When In2PSb (R3m) (on the lattice of In2AsSb) is calculated with PBE+D3, the density of states within about 0.2 eV of the Fermi level is 0.068 states/eV per atom.
We ran DFT-PBE on Ti2NbN3 (titanium niobium nitride) (Immm) and found that its density of states within about 0.2 eV of the Fermi level is 0.428 states/eV per atom.
When La2RuAlO6 (lanthanum ruthenium aluminum oxide) (P4/mmm) is calculated with PET-OMat-S (machine-learned potential), the elastic constant C44 is 30.33 GPa.
When TiHf2SiO8 (I-4m2) (+2% biaxial (001) strain at constant perpendicular cell length) is calculated with DFT (LDA), the mean electron effective mass is 1.67 m_e.
When MnFe2 (Cmme) (+2.4% biaxial strain in the (100) plane, other dimensions held) is calculated with MEAM (force field), the energy relative to the unstrained cell is 13.99 meV/atom and the mean in-plane stress, positive in tension is 7.386 GPa.
We ran DFT-PBE on the Ru-Co-Cu-Al compound Ru2Co2Cu3Al7 (P4mm) ((001) biaxial strain, ε = +1.6%) and found that its lattice constant a is 3.015 Å, its lattice constant c is 20.18 Å, its density is 6.331 g/cm³, its mean distance to the nearest neighbour is 2.547 Å, its shortest distance from Ru to its first shell of neighbours is 2.523 Å and its longest distance from Ru to its first shell of neighbours is 3.015 Å.
We ran AM05 on the La-Zn compound LaZn2 (Imma) ((001) biaxial strain, ε = +1.6%) and found that its density of states within about 0.2 eV of the Fermi level is 0.785 states/eV per atom.
We ran DFT (r2SCAN) on matlockite PbFCl (remark: without LO-TO splitting) and found that its highest zone-center phonon frequency is 295 cm-1.
When CaZn2Si2 (calcium zinc silicide) (P4/nmm) is calculated with DFT-PBEsol, the density is 4.275 g/cm³, the mean distance to the nearest neighbour is 2.574 Å, the lattice constant a is 4.126 Å, the lattice constant c is 10.36 Å and the mean distance from the Si site to its first shell of neighbours is 2.483 Å.
When HfTaTi2O8 (hafnium tantalum titanium oxide) (P-4m2) is calculated with SevenNet-l3i5 (machine-learned potential), the lowest optical phonon at the zone centre (negative if imaginary) is -128.5 cm⁻¹.
We ran DFT-PBEsol on Sn3TeSe5 (P31m) (remark: doubtful: the gap is so narrow that the bands may be inverted) and found that its hole mass (harmonic mean over directions) is 0.669 m_e.
We ran PET-MAD-S 1.6 (machine-learned potential) on ordered Cs0.5Rb0.5GeBr3 (Pm) and found that its formation energy is -1.33 eV/atom.
When CdS (P3m1) is calculated with DFT (LDA), the hole mass (harmonic mean over directions) is 0.264 m_e. Measurements on CdS (wurtzite, P63mc) find a hole mass of 0.8 m_e.
When h-BN (P6_3/mmc) (uniaxial strain ∥ [0001]: +3%, transverse dimensions constant) is calculated with r2SCAN+rVV10 (remark: doubtful), the hole mass (harmonic mean over directions) is 1.070 m_e.
When ordered W0.75Mo0.25Ge0.25Si1.75 (Cm) ((001) biaxial strain, ε = -1.2%) is calculated with DFT (r2SCAN), the density of states within about 0.4 eV of the Fermi level is 0.105 states/eV per atom, the energy relative to the unstrained cell is 6.796 meV/atom and the mean in-plane stress, positive in tension is -6.744 GPa.
We ran BKS (force field) on SiO2 (I4_1/amd) (uniaxial strain ∥ [100]: -2.4%) and found that its energy relative to the unstrained cell is 8.167 meV/atom and its uniaxial stress, positive in tension is -13.46 GPa.
We ran DFT-PBEsol on IrNi3Si4 (iridium nickel silicide) (Pm) ((010) biaxial strain, ε = +0.75%) and found that its density of states within about 0.2 eV of the Fermi level is 0.268 states/eV per atom, its energy relative to the unstrained cell is 0.567 meV/atom and its mean in-plane stress, positive in tension is 0.864 GPa.
We ran DFT-PBE on V6BiSb (vanadium bismuth antimonide) (P-6m2) and found that its volume is 16.0 Å³/atom.
We ran MACE-MPA-0 (machine-learned potential) on Zr5WN6 (zirconium tungsten nitride) (C2/m) and found that its lowest optical phonon at the zone centre (negative if imaginary) is -66.72 cm⁻¹.
When the Al-Cu compound AlCu (Pmmn) ((010) biaxial strain, ε = +1.2%) is calculated with DFT-PBE, the longest distance from Al to its first shell of neighbours is 2.911 Å and the strain normal to the (010) plane is -1.256 %.
We ran DFT (LDA) on the Mg-Al compound MgAl2 (Fd-3m) ((001) biaxial strain, ε = +0.75%) and found that its density of states within about 0.2 eV of the Fermi level is 0.351 states/eV per atom.
When HfTaMoC3 (hafnium tantalum molybdenum carbide) (P-3m1) (P-3m1-type order, 0% pairs of dissimilar atoms) is calculated with MACE-MPA-0 (machine-learned potential), the energy relative to the P3m1 order is 37.50 meV/atom.
We ran PET-OMAD-S (machine-learned potential) on Cd3SeTe2 (P3m1) and found that its elastic constant C44 is 12.17 GPa, its Poisson's ratio (Hill average) is 0.353, its longitudinal speed of sound in a polycrystal is 3.285 km/s, its transverse speed of sound in a polycrystal is 1.565 km/s and its elastic Debye temperature is 164.8 K.
We ran DFT-PBEsol on Al2PAs (Pmn21) (-0.8% biaxial strain in the (001) plane) and found that its lowest optical phonon at the zone centre (negative if imaginary) is 70.30 cm⁻¹, its mean electronic relative permittivity is 8.972 and its long-wavelength refractive index (mean over directions) is 2.995.